{"formula": "BaHg2Sn2", "sg": "P4/nmm", "case": "spin-orbit: if heavy", "xc": "the bands' velocities (r2SCAN, with PBEsol's spin-orbit correction)", "plasma energy ħω_p calculated with r2SCAN, including any SOC shift [eV]": 3.80}
{"formula": "trigonal Sc2TaC2", "sg": "#164", "case": "spin-orbit: if heavy", "xc": "the bands' velocities (r2SCAN, with PBEsol's spin-orbit correction)", "plasma energy ħω_p calculated with r2SCAN, including any SOC shift [eV]": 4.00}
{"formula": "rhombohedral CdSn2As2", "sg": "#166", "xc": "the bands' velocities (r2SCAN, with PBEsol's spin-orbit correction)", "plasma energy ħω_p calculated with r2SCAN, including any SOC shift [eV]": 4.93}
{"formula": "hexagonal PaIn", "sg": "#187", "xc": "the bands' velocities (r2SCAN, with PBEsol's spin-orbit correction)", "plasma energy ħω_p calculated with r2SCAN, including any SOC shift [eV]": 5.63}
{"formula": "CaLaPt2P2", "sg": "P-6m2", "case": "spin-orbit: if heavy", "xc": "the bands' velocities (r2SCAN, with PBEsol's spin-orbit correction)", "plasma energy ħω_p calculated with r2SCAN, including any SOC shift [eV]": 4.06}
{"formula": "hexagonal CeNi2Al", "sg": "#194", "xc": "the bands' velocities (r2SCAN, with PBEsol's spin-orbit correction)", "plasma energy ħω_p calculated with r2SCAN, including any SOC shift [eV]": 3.26}
{"formula": "orthorhombic IrGe", "sg": "#62", "xc": "the bands' velocities (r2SCAN, with PBEsol's spin-orbit correction)", "plasma energy ħω_p calculated with r2SCAN, including any SOC shift [eV]": 4.72}
{"formula": "Re2C", "sg": "P63/mmc", "xc": "the bands' velocities (r2SCAN, with PBEsol's spin-orbit correction)", "plasma energy ħω_p calculated with r2SCAN, including any SOC shift [eV]": 6.04}